DFT results

Formula	Case	Functional	Remark	Result
reaction HfCp(NH)Cl3* → Hf(HCl)CpNCl2* on Hf/N-terminated HfN(100)	-	harmonic transition-state theory on optB88-vdW//rev-vdW-DF2	the same calculation in rev-vdW-DF2 missed its lab check on barriers; an adsorbate's ring lies on the surface, and has nearly left its metal; probably too high; no saddle, and the path may rise further	lg(k_rev/s⁻¹) at 300 °C 9.7
Ni(tmeda)Cl₂* + AlI₂* -> Ni(tmeda)Cl* + AlClI₂* on the Al-terminated (100) surface of NiAl	tmeda: tetramethylethylenediamine	harmonic transition-state theory on rev-vdW-DF2	this method missed its lab check on barriers; the barrier may be far too high, as the path may not begin at the reactant's lowest pose; only an estimate, as no saddle converged; further bonds break past the saddle	log10(k_rev/s⁻¹) at 300 °C, per site at unit coverages 1.9
reaction Ir(C2H4)2(Cp)* → Ir(cyclo[CCHCHCHCH])(C2H4)2* + H* on Al/Ir-terminated IrAl(110)	-	harmonic transition-state theory on RPBE//rev-vdW-DF2	an adsorbate's ring lies on the surface, and has nearly left its metal	log10(k_rev/s⁻¹) at 300 °C, per site at unit coverages 3.3
surface reaction SiHF₃_ads → SiHF₂_ads + F_ads on single-crystal Ir(100)	-	harmonic transition-state theory on optB88-vdW//rev-vdW-DF2	the same calculation in rev-vdW-DF2 missed its lab check on barriers; the path may rise further; it probably has a faster way to split; only an estimate, as no saddle converged; a reactant or product has no intact minimum; further bonds break past the saddle	log10(k_rev/s⁻¹) at 300 °C, per site at unit coverages 12.6
the reaction SiH2Cl2* → SiH2Cl* + Cl* on Si-terminated MnP-type RhSi(011) (axes b < a < c) precovered with 4.4 CH2CHCH2 per nm²	1.58 nm² cell	harmonic transition-state theory on r2SCAN+rVV10//rev-vdW-DF2	the same calculation in rev-vdW-DF2 missed its lab check on clean surfaces' barriers; the layer rearranges into a higher form than its reference, and a lower one may exist; the barrier may be too high, as the path starts above the reactants' lowest state	log10(k_rev/s⁻¹) at 300 °C, per site at unit coverages -10.5
reaction MoO₂Br₂* + Si* → MoO₂Br* + SiBr* on Si-terminated Mo₃Si(110) precovered with 17.7 Si per nm²	1.35 nm² surface supercell	harmonic transition-state theory on r2SCAN+rVV10//rev-vdW-DF2	the same calculation in rev-vdW-DF2 missed its lab check on clean surfaces' barriers; the surface itself rearranges; the layer rearranges into a higher form than its reference, and a lower one may exist; the search may have missed a lower arrangement of the layer; a lower path, on which other bonds change too, may exist	log10(k_rev/s⁻¹) at 300 °C, per site at unit coverages 2.2
the reaction Al(CH3CH(CH2)CH3)(EtCp)* → Al(CH3CH(CH2)CH3)* + (EtCp)* on Al-terminated Ni2Al3(10-11)	-	harmonic transition-state theory on RPBE//rev-vdW-DF2	no saddle, as the path falls straight to the products	log10(k_rev/s⁻¹) at 300 °C, per site at unit coverages 4.1
H₂* → 2 H* on PF₃-precovered Ru(0001) (2.9 PF₃/nm²)	1.02 nm² surface supercell	harmonic transition-state theory on RPBE//rev-vdW-DF2	-	log10(k_rev/s⁻¹) at 300 °C, per site at unit coverages 8.3; log10(sr) at 300 °C, with sr the reactive sticking coefficient without blocking by the layer 0.0